DFT results

crystal, space group, method, interband ε2 (3 eV), interband ε2 (5 eV)
Ti2MnFe, Fm-3m, r2SCAN, 15, 8.5